Simulation summary

gaseous SnCl2(SMe2), name: dichloro(dimethyl sulfide)tin; r2SCAN-D4//ωB97X-D3(BJ) (remark: not checked against measurements); vertical ionization energy 8.62 eV; adiabatic ionization energy 8.32 eV; adiabatic electron affinity (the anion is in loosely held pieces) 1.09 eV; anion vertical detachment energy (the anion is in loosely held pieces) 2.06 eV
Ni (Fm-3m), Au on Ni's site at the 1/2⟨110⟩ edge dislocation, Burgers vector 1/2⟨110⟩, line along ⟨112⟩, glide plane (111), one defect per 8.7 Å of line; RPBE (remark: the same calculation in r2SCAN missed its lab check); binding energy to the dislocation (positive if they attract) 0.44 eV
Hf(OEt)4 adsorbed on Si(100)-(2×1), with one Cl on each dimer atom, molecular adsorbate, areal density 0.42 nm⁻²; ωB97M-V//r2SCAN+rVV10 (remark: not checked against measurements; counts from the monomer, though the vapour can be largely dimers; at best metastable, as a reacted form is lower in r2SCAN+rVV10); adsorption energy (negative if bound) -0.72 eV
zb-Al0.67Sc0.33N:Si with Si on 18.8% of cation sites and compensating cation vacancies on 6.25%, fully relaxed, single Al20Sc16Si9N48 SQS; HSE06 on r2SCAN+rVV10 geometries (remark: not checked against measurements); highest filled level relative to the wurtzite phase's (aligned at the anions) 0.04 eV; lowest empty level relative to the wurtzite phase's (aligned at the anions) -0.39 eV
amorphous In-Ga-Zn oxide (In:Ga:Zn = 4:2:3), O atom (of a hydroxyl; neighbours Zn at 1.93 Å (which has 4 O), Zn at 2.02 Å (5 O), Zn at 2.38 Å (5 O); H at 0.971 Å; 0.97 Å from the defect) at interstitial H (charge -1; as a hydroxyl; nearest metals Zn at 2.4 Å, Zn at 2.4 Å, Ga at 2.5 Å, Zn at 2.6 Å and Ga at 2.8 Å); r2SCAN meta-GGA (remark: such values missed their lab check; a learned potential made the glass; it may ionize in a larger cell; metals trap two of the electrons, and in HSE06 such forms are almost never as stable as charge +1); quadrupole coupling C_Q of ¹⁷O -5.70 MHz; field-gradient asymmetry η 0.45
amorphous InGaZnO4 (cooled at 3 K/ps), O atom (neighbours Zn at 1.91 Å (which has 4 O), Zn at 1.93 Å (5 O), In at 2.10 Å (5 O); 3.64 Å from the defect) at an O vacancy holding one H (charge +1; as H on metal; the missing O was bonded to 2 In, 1 Ga and 1 Zn; nearest metals In at 2.1 Å, Zn at 2.2 Å, Ga at 2.2 Å, In at 2.8 Å and Ga at 3.3 Å); LAK ΔSCF on r2SCAN geometries (remark: not checked against measurements; a learned potential made the glass; includes a lasting rearrangement of the glass; without the cell's charged background, about 0.2 eV higher per unit of positive charge); core-level O 1s binding-energy shift (relative to its element's mean in the defect-free film) -1.21 eV
amorphous gallium zinc oxide with an atomic Ga:Zn ratio of 1:1, O atom (bonded to 2 Ga and 1 Zn at 1.85 to 1.94 Å), quenched sample no. 1, free of defects; r2SCAN meta-GGA (remark: such values missed their lab check; a learned potential made the glass); quadrupole coupling C_Q of ¹⁷O 4.63 MHz; field-gradient asymmetry η 0.60
alpha-PbO2-type polymorph of TiO2 with 4 aluminum and 4 antimony co-substituted for titanium in every 8 formula units, most favorable arrangement found, no external stress; HSE06 on r2SCAN+rVV10 geometries (remark: the same calculation in r2SCAN+rVV10 missed its lab check; these methods wrongly put other TiO2 phases below rutile; the α-PbO2-type cell's phonons weren't tested); energy relative to the rutile phase 28.5 meV per formula unit
Si (Fd-3m) with In on 1.85% of the Si sites (9.2×10²⁰ cm⁻³), periodic array of neutral dopants, at the undoped r2SCAN lattice, no spin-orbit coupling; r2SCAN meta-GGA (remark: not checked against measurements); Fermi level below the valence band edge (undoped host with as many holes in jellium) 0.286 eV
an isolated pair of neutral B and Cs atoms, lowest electronic state found, relative to the separate atoms; scalar-relativistic Hartree-Fock (remark: not checked against measurements); interaction energy (0.6 Å apart) 370.9 eV; interaction energy (0.7 Å apart) 231.4 eV; interaction energy (0.8 Å apart) 152.0 eV; interaction energy (0.9 Å apart) 103.5 eV; interaction energy (1 Å apart) 71.25 eV; interaction energy (1.1 Å apart) 48.66 eV
BN (F-43m), C on N's site next to S on N's site, charge +1, Cs symmetry, atom: the defect's C, with 4 B as neighbours; RPBE at r2SCAN's lattice; single-atom (Einstein) wavenumber (stiffest axis, with all other atoms held, 96-site cell, one k-point) 984 cm-1
rock-salt ScP (Fm-3m); PBEsol + Boltzmann transport with electron-phonon scattering (remark: the same calculation in r2SCAN missed its lab check); phonon-limited resistivity at 295 K 12.0 μΩ cm; electron mean free path at 295 K, as ρλ over the phonon-limited resistivity 29.1 nm
interstitial H in a stack of orthorhombic Hf0.5Zr0.5O2 between W(001) electrodes with 6.0 more O per nm², interface #2, 0.9 Å from the electrode's outermost atomic layer, 7.5×10¹³/cm²; DFT (PBEsol) (remark: one site in one model; only its sign was checked against measurements); shift of the electron barrier (positive if the effective work function rises) 0.08 eV
bare C54-TiSi2(001), reaction HfCl4 → HfCl4* (between the inhibitors) at a full inhibitor layer of (dimethylamino)trimethylsilane (bound by SiMe3(NMe2) → SiC3H9* + C2H6N*; 1.3 per nm²), 1.57 nm² cell; optB88-vdW//r2SCAN+rVV10 (remark: not checked against measurements; the inhibitors move aside, over an unknown barrier; the slab has a lower form); reaction energy (from the separated reactants to the adsorbed products) -2.13 eV
gas-phase reaction TaF4Cl → TaF3Cl + F; r2SCAN-D4//PBE0-D3(BJ); bond dissociation enthalpy at 298 K 576.4 kJ/mol
monoclinic As2Se3, Mo_{As}, 4e Wyckoff site, 3 Se neighbours, mean distance 2.43 Å; r2SCAN+rVV10 (remark: a lower state may be missing; the spin is unsure); unpaired electrons (charge +2) 1; unpaired electrons (charge +1) 2; unpaired electrons (charge 0) 3; unpaired electrons (charge -1) 2; unpaired electrons (charge -2) 1; local moment on the Mo atom (charge +2, in its PAW sphere) 0.92 μB
diamond (C), Cl_{C}, charge +2, spin 1/2, about C3v symmetry, nucleus: C with 3 C at 1.48 Å and 1 Cl at 2.05 Å, with the most spin; HSE06 hybrid DFT; principal ¹³C hyperfine value (smallest in size) 58.6 MHz; principal ¹³C hyperfine value (middle in size) 58.6 MHz; principal ¹³C hyperfine value (largest in size) 275 MHz; core-polarization part of the isotropic ¹³C hyperfine coupling -86.9 MHz
beta-Si3N4 (P6_3/m), Va_{N}, N site type: 3 × Si at mean 1.73 Å, spin polarization 0 μB at q = +3 and 1 μB at q = +2; DD-r2SCAN (remark: one charge is never the lowest (negative U); such values missed their lab check); emission width at 0 K (electron capture at charge +3) 0.66 eV
Br-covered Ti(0001) (0.8 Br atoms per nm² on the terrace), etch step *TiBr2 + *Br → TiBr3(g) (the Ti is an adatom, and takes Br from the terrace), simulation cell with a 1.19 nm² cross-section parallel to the surface; RPBE//r2SCAN+rVV10 (remark: not checked against measurements; its electronic state is in doubt; other bonds change too; r2SCAN+rVV10's magnetism here may be an artefact; the open-shell product is less sure); reaction energy (to the separated products) 3.78 eV; desorption energy of the gaseous product 3.55 eV; desorption energy of the gaseous product (from its lowest adsorbed form found) 3.48 eV
180° domain wall on the (10-10) plane in wurtzite MgSe, zigzag inversion domain boundary of IDB* type, (0001) biaxial strain of +3%; r2SCAN+rVV10; mean bond length of Mg (inside a domain) 2.597 Å; mean bond length of Mg (at the wall) 2.597 Å; mean bond length of Mg (at the moving wall's transition state) 2.642 Å
single Mo adatom on a single pseudomorphic layer of Ru on Ta(110); DFT (PBEsol) (remark: the same calculation in r2SCAN+rVV10 missed its lab check on metal adatoms; the clean slab's structure differs between functionals; the added element's arrangement is assumed; one such structure, met by chance); adsorption energy from the free atom, once it has entered or rearranged the surface -6.555 eV
β-phase ZrF4(-111), reaction Zr(CH3)2* + 2 F* → Zr vacancy + ZrF2(CH3)2(g) at a top Zr atom (originally bonded to 6 F), simulation cell with a 1.80 nm² cross-section parallel to the surface; r2SCAN+rVV10 (remark: not checked against measurements); desorption energy of the etch product 2.17 eV
α-Al2O3 (R-3c), F_{O}–H_{i} complex, charge 0, atom: O with 4 Al at 1.89 to 2.02 Å, 2.6 Å from the defect; HSE06 ΔSCF on r2SCAN geometries (remark: such values missed their lab check); core-level O 1s binding-energy shift (relative to the perfect crystal) 0.24 eV
wurtzite AlN(0001) film sandwiched between two Al(111) electrodes under short-circuit boundary conditions, 10 cation layers, fcc aluminum pseudomorphic to the film, single ferroelectric domain, abrupt junctions; r2SCAN+rVV10 (remark: not checked against measurements; an electrode reconstructed); out-of-plane zero-field polarization of the structure in the film's middle (counted from the layered hexagonal structure) 135.4 μC/cm²; electric displacement field in the film's middle 135.5 μC/cm²; out-of-plane strain in the film's middle (relative to the bulk at the same in-plane lattice) 0.1 %